When a C atom (bonded to 3 H and Al; one of 2 alike) of intact adsorbed AlMe2(OiPr) on β-Si3N4 (0001) with surface densities of 6.0 nm⁻² for NH2 and 6.0 nm⁻² for NH (coverage 0.67 per nm²) is calculated with HSE06 ΔSCF on r2SCAN+rVV10 geometries (remark: its lab check passed, but had no case like this), the core-level C 1s binding energy (from the vacuum level of the adsorbate-free surface, calibrated to one measured line) is 287.22 eV. When one Ne atom in porous OSG low-k dielectric (SiCOH) with Si:CH3 = 3:2 (represented by Si27C18O45H54) (at one cell's bottleneck, centred 2.89 Å from the nearest atom of the undisturbed glass, closest contact Ne to O 2.94 Å) is calculated with r2SCAN+rVV10 (remark: the glass is a bond-switching model; a lower path may be missing), the length of the hop over the barrier is 2.3 Å, the largest net move of an atom of the glass in the hop over the barrier is 0.0 Å, the barrier of that single hop from its shallower side (at coarser settings) is 0.00 eV and the barrier of that single hop from its deeper side (at coarser settings) is 0.02 eV.